- a free-standing (111) film of 5 cation layers cut from monoclinic (P21/c) HfO2, with 1 H2O taken up on each face per 49 Å² cell: LDA on r2SCAN+rVV10 geometries (remark: not checked against measurements) formation energy relative to monoclinic P21/c bulk and gas-phase H$_{2}$O at 0 K 284.7 meV per cation
- low quartz (SiO$_{2}$), C atom occupying a Si lattice site paired with a F atom occupying an O lattice site, charge 0, C1 symmetry, local vibrational mode: the 2nd highest of 4, mainly a stretch of Si-F, in a phonon gap: DFT (r2SCAN) (remark: its lab check passed, but had no case like this) harmonic frequency shift on substituting ³⁰Si for ²⁸Si at a neighboring site 1.58 Å from the defect F atom -13.2 cm-1
- an isolated pair of neutral Zr and Sb atoms, lowest electronic state found: scalar-relativistic r2SCAN E$_{HOMO}$ at R = 0.8 Å -4.24 eV, E$_{HOMO}$ at R = 0.9 Å -4.27 eV, E$_{HOMO}$ at R = 1 Å -4.07 eV, E$_{HOMO}$ at R = 1.1 Å -3.61 eV, E$_{HOMO}$ at R = 1.2 Å -3.69 eV, E$_{HOMO}$ at R = 1.3 Å -4.07 eV
- pristine (111) facet of Cu, ordered monolayer of the sulfonic acid C6H6O3S (R-SO3H → RSO3* + ½ H2, R = phenyl), 4.55 molecules per square nanometre, with 2 in the computational cell: rev-vdW-DF2 (remark: not checked against measurements) monolayer formation energy per molecule from the uncoated substrate and the vapor (negative values favorable) -1.25 eV, area-normalised energy of reaction between the uncoated substrate and the vapour (negative when exothermic) -5.7 eV/nm², substrate workfunction (WF) before SAM deposition 5.07 eV